Task: estimate the DFT-HSE06 result for InSr<sub>3</sub>O [C2/c, no. 15].
Answer: theoretical band-gap energy (incl. SOC) 0.00 eV

Task: estimate the DFT-r2SCAN result for SrSeF6 [R-3m].
Answer: formation energy relative to the convex hull 93 meV/atom, E<sub>coh</sub> 3.82 eV atom⁻¹ and calculated density 4.32 g/cc

Q: What does r2SCAN+rVV10 give for Cs3LaPm2S6 [C2/m]?
A: The m*<sub>h</sub>,b is 0.94 m_e, the hole mass along the a-axis is 0.94 m_e and the hole effective mass perpendicular to the ab plane is 3.7 m_e.

Q: What does DFT-r2SCAN give for NpSrRa<sub>2</sub>O<sub>6</sub> [P2<sub>1</sub>/c, no. 14]?
A: The electron effective mass m* is 40.00 m_e.

Task: estimate the DFT-r2SCAN result for Au<sub>9</sub>Ag<sub>2</sub>Ba [R-3m, no. 166].
Answer: interband ε<sub>2</sub> at 0.5 eV 70, interband ε<sub>2</sub> at 0.75 eV 25, interband ε<sub>2</sub> at 1 eV 23, interband ε<sub>2</sub> at 1.25 eV 23, interband ε<sub>2</sub> at 1.5 eV 21 and interband ε<sub>2</sub> at 2 eV 13

Q: What does DFT-r2SCAN give for NiCe<sub>2</sub>CsS<sub>5</sub> [Immm, no. 71]?
A: The ⟨V<sub>Bader</sub>⟩(Cs) is 34.0 Å³, the ⟨V<sub>Bader</sub>⟩(Ce) is 19.5 Å³, the ⟨V<sub>Bader</sub>⟩(Ni) is 10.8 Å³ and the ⟨V<sub>Bader</sub>⟩(S) is 27.0 Å³.

Task: estimate the DFT-r2SCAN result for SnGaZn<sub>2</sub>Sr [I4mm, no. 107].
Answer: number of electrons in occupied 5s states per Sn atom 1.6, occupied Sn 5s band center relative to the Fermi level -7.65 eV, number of electrons in occupied 5p states per Sn atom 3.8 and occupied Sn 5p band center relative to the Fermi level -2.58 eV

Task: estimate the r2SCAN+rVV10 result for Rb4Ga2S5 [P-1].
Answer: DOS-weighted average of E − E<sub>VBM</sub> over occupied S 3p states -1.33 eV

Task: estimate the DFT-r2SCAN result for Sc<sub>8</sub>As<sub>3</sub>Se<sub>4</sub> [C2/m, no. 12].
Answer: G-modulus 53.6 GPa, modulus of elasticity 132 GPa, transverse contraction ratio 0.24, calculated density 4.71 g/cc, bulk modulus of elasticity 83.5 GPa and universal elastic anisotropy index 0.56

Q: What does r2SCAN+U give for GaFeMnO<sub>4</sub> [Imma, no. 74]?
A: The band-gap shift per unit pressure is -13.7 meV/GPa, the theoretical band gap volume deformation potential is 2.45 eV, the theoretical slope of the minimum direct gap vs. ln(V/V<sub>0</sub>) is 2.45 eV, the volume scaling exponent of the magnetic moment is 0.17 and the bulk modulus of elasticity is 179 GPa.

Q: What does r2SCAN+rVV10 give for C6H5NO2S3 [P21/c]?
A: The first-neighbor distance r(C–H) is 1.09 angstrom, the first-neighbor distance r(C–O) is 1.21 angstrom, the C–C nearest-neighbor distance is 1.36 angstrom, the first-neighbor distance r(C–N) is 1.37 angstrom and the first-neighbor distance r(C–S) is 1.73 angstrom.

Task: estimate the DFT-r2SCAN result for SnNiBa [Pnma, no. 62].
Answer: ⟨V<sub>Bader</sub>⟩(Ba) 29.7 Å³, ⟨V<sub>Bader</sub>⟩(Ni) 19.6 Å³ and ⟨V<sub>Bader</sub>⟩(Sn) 35.8 Å³

Task: estimate the r2SCAN+rVV10 result for La<sub>4</sub>PSe<sub>3</sub> [I4/mmm, no. 139].
Answer: principal component of the electric field gradient at the phosphorus site -1.35 ×10²¹ V/m² and asymmetry parameter η of the P EFG tensor 0.00

Q: What does r2SCAN+rVV10 shifted to the HSE06 gap give for RbK2ZnCl5 [I4/mcm]?
A: The static refractive index n(0) is 1.64, the electronic dielectric constant is 2.69, the RI at 589 nm is 1.66, the optical birefringence (λ → ∞) is 0.010, the birefringence value (Δn) at λ = 589 nm is 0.011 and the constringence is 49.

Task: estimate the DFT-r2SCAN result for Ru<sub>3</sub>CdBa<sub>4</sub>O<sub>12</sub> [C2/m, no. 12].
Answer: first-neighbor distance r(Ru–O) 1.89 angstrom, first-neighbor distance r(Cd–O) 2.22 angstrom and first-neighbor distance r(Ba–O) 2.76 angstrom

Task: estimate the r2SCAN+rVV10 result for C12H23Al2NO [P-1].
Answer: formation energy relative to the convex hull 229 meV/atom, E<sub>coh</sub> 4.33 eV atom⁻¹ and calculated density 1.18 g/cc